Computed values

diamond cubic elemental silicon, Zn_Si-Ge_Si associate, charge +1, spin 3/2, about C3v symmetry, nucleus: Ge with 3 Si at 2.39 Å and 1 Zn at 2.49 Å, part of the defect, 2.49 Å from the atom with the most spin by PBEsol on HSE06 geometries (remark: the ground state is unsure; probably depends on the cell's size; sensitive to the k-mesh) -> Voronoi atomic spin population ρ 0.178 electrons
4H-carborundum (space group P6₃mc), Co_Si defect, 4H polytype, charge -2, spin 3/2, on the hexagonal site of Si, about C3v symmetry, nucleus: Co with 4 C at 2.02 to 2.03 Å, part of the defect and with the most spin by r2SCAN on HSE06 geometries -> Voronoi atomic spin population ρ 2.296 electrons
m-hafnium(IV) oxide, V_O-In_Hf associate, charge +2, spin 1/2, on the O site with 3 Hf at a mean 2.08 Å, about C1 symmetry, nucleus: Hf with 7 O at 2.06 to 2.24 Å, 3.38 Å from the atom with the most spin by HSE06 -> Voronoi atomic spin population ρ -0.003 electrons, d-projected spin magnetization within the atom's PAW sphere -0.003 electrons
alpha-quartz SiO2 (space group P3221), C on Si's site next to interstitial O, charge -1, spin 1/2, about C1 symmetry, nucleus: Si with 4 O at 1.58 to 1.63 Å, 3.59 Å from the atom with the most spin by r2SCAN on HSE06 geometries (remark: this charge is never the stable one) -> Voronoi atomic spin population ρ 0.001 electrons
beta-Si3N4 (space group P63/m), interstitial Au, charge 0, spin 1/2, about C3h symmetry, nucleus: Si with 4 N at 1.72 to 1.75 Å, 3.09 Å from the atom with the most spin, mean of 6 alike by HSE06 -> Voronoi atomic spin population ρ 0.002 electrons